1. cubic sodium magnesium rhodium hydride (NaMgRhH6) (F-43m): DFT (r2SCAN) calculated E_gap 3.33 eV
2. cubic Ca-Ti-Ir-In compound CaTiIrIn (F-43m): hybrid DFT (HSE06) calculated E_gap 1.24 eV
3. Sc8Zr2ZnHg (I4/mmm): PET-OMAD-S (machine-learned potential) lowest zone-center optical phonon frequency (negative if imaginary) 59.93 cm-1
4. hexagonal hafnium copper germanide (HfCuGe) (P63mc), on the lattice of HfCuSn: DFT (r2SCAN) (remark: without LO-TO splitting) maximum zone-center phonon frequency (no LO-TO splitting) 167 cm-1
5. hexagonal delafossite CuScO2: DFT (PBEsol) lowest zone-center optical phonon frequency (negative if imaginary) 52.08 cm-1, lattice thermal conductivity (κxx + κyy + κzz)/3 at 300 K 16.78 W/m-K, κL (⊥ c, 300 K) 14.80 W/m-K, lattice contribution to the c-axis thermal conductivity at 300 K 20.74 W/m-K, average lattice thermal conductivity of the isotopically pure crystal at 300 K 17.06 W/m-K
6. HfTaNbCu (F-43m): hybrid DFT (HSE06) second-order elastic constant C44 73.89 GPa, Poisson's ratio from the Hill-averaged bulk and shear moduli 0.336, speed of sound (longitudinal, polycrystalline) 4.355 km s⁻¹, transverse elastic wave velocity in the polycrystal 2.163 km s⁻¹, elastic-constant Debye temperature TD 279.1 K
7. tetragonal lead zirconium oxide (Pb4Zr3O10) (I4/mmm), on the lattice of Ba4Zr3O10: hybrid DFT (HSE06) calculated minimum direct energy gap 3.102 eV
8. orthorhombic InAl3AsBi3 (Amm2): DFT (PBEsol) V/N 30.9 A^3/atom
9. hexagonal silver copper gallium oxide (AgCuGa2O4) (P-6m2), -2.4% biaxial strain in the (0001) plane: PET-OMat-S (machine-learned potential) lowest zone-center optical phonon frequency (negative if imaginary) 43.16 cm-1
10. NaCaCdAs (F-43m): HSEsol V/N 23.7 A^3/atom
11. NaCdAs (P-6m2): DFT (r2SCAN) density of states N(E) averaged over approximately EF ± 0.2 eV 0.068 states/eV per atom
12. rhombohedral potassium zinc antimonide (K4ZnSb2) (R-3m), -2% biaxial strain in the (10-10) plane: DFT (PBEsol) E_strain 3.455 meV per atom, average of the two in-plane principal stresses (tension taken as positive) -0.644 GPa